First-principles data

r²SCAN molecular dynamics predicts that one impact of a neutral 25 eV H atom on free monolayer of h-BN (impinging along the normal, aimed 0.1 Å from the highest B, with the line 0.10 Å from an B atom and 1.38 Å from an N atom at the top, surface at 0 K, depths below the host's highest atom (above it negative)) (remark: one trajectory, not a mean) has a r(projectile–nearest atom) at t = 5.7 fs of 1.60 Å, a r(projectile–nearest atom) at t = 6.7 fs of 2.19 Å and a r(projectile–nearest atom) at t = 7.8 fs of 2.71 Å.

r²SCAN molecular dynamics gives one impact of a neutral 15 eV Ar atom on amorphous SiO2 with fluorine, reconstructed (incident along the normal, aimed at a point 0.1 Å from the highest atom, which is F, on a line that passes 0.10 Å from F 0.8 Å above the top and 1.02 Å from Si 0.4 Å below the top, slab at 0 K, depths below the host's highest atom, negative above it) (remark: one trajectory, not a mean; a learned potential made the glass) a r(projectile–nearest atom) at t = 111.8 fs of 2.86 Å, a r(projectile–nearest atom) at t = 153.2 fs of 2.95 Å, a r(projectile–nearest atom) at t = 279.1 fs of 3.20 Å, a r(projectile–nearest atom) at t = 405.1 fs of 3.52 Å, a r(projectile–nearest atom) at t = 573.1 fs of 2.99 Å and a r(projectile–nearest atom) at t = 699.1 fs of 2.68 Å.

r²SCAN molecular dynamics predicts that one impact of a neutral 15 eV Ar atom on initially bare Si(100), with buckled dimers (p(2×2)), after adding 10.2 Cl per nm² (incident along the normal, aimed at a point 0.1 Å from the highest Si atom, on a line that passes 1.85 Å from Cl 1.0 Å above the top and 0.10 Å from Si at the top, slab at 0 K, depths below the host's highest atom, negative above it) (remark: one trajectory, not a mean) has a r(projectile–nearest atom) at t = 1.3 fs of 3.69 Å, a r(projectile–nearest atom) at t = 8.9 fs of 3.14 Å, a r(projectile–nearest atom) at t = 16.7 fs of 2.65 Å, a r(projectile–nearest atom) at t = 24.9 fs of 2.30 Å, a r(projectile–nearest atom) at t = 35.9 fs of 1.80 Å and a r(projectile–nearest atom) at t = 38.4 fs of 1.79 Å.

r²SCAN molecular dynamics gives one impact of a neutral 75 eV Ar atom on fluorinated monoclinic HfO2(-111), with 18.3 F per nm² (incident along the normal, on a line that passes 1.14 Å from F 1.0 Å above the top and 1.30 Å from Hf 0.5 Å below the top, slab at 0 K, depths below the host's highest atom, negative above it) (remark: one trajectory, not a mean) a r(projectile–nearest atom) at t = 22.3 fs of 1.73 Å, a r(projectile–nearest atom) at t = 23.3 fs of 1.73 Å, a r(projectile–nearest atom) at t = 102.3 fs of 2.11 Å, a r(projectile–nearest atom) at t = 356.9 fs of 2.52 Å, a r(projectile–nearest atom) at t = 578.7 fs of 2.51 Å and a r(projectile–nearest atom) at t = 806.3 fs of 3.32 Å.

r²SCAN molecular dynamics gives one impact of a neutral 50 eV Ar atom on clean Si0.5Ge0.5(100)-p(2×2) surface with buckled dimers (incident along the normal, aimed at a point 0.1 Å from the highest atom, which is Ge, on a line that passes 0.09 Å from Ge at the top and 1.84 Å from Ge 1.7 Å below the top, slab at 0 K, depths below the host's highest atom, negative above it) (remark: one trajectory, not a mean) a r(projectile–nearest atom) at t = 0.8 fs of 3.87 Å, a r(projectile–nearest atom) at t = 5 fs of 3.22 Å, a r(projectile–nearest atom) at t = 9.2 fs of 2.57 Å, a r(projectile–nearest atom) at t = 13.5 fs of 1.93 Å, a r(projectile–nearest atom) at t = 18.2 fs of 1.36 Å and a r(projectile–nearest atom) at t = 19.3 fs of 1.31 Å.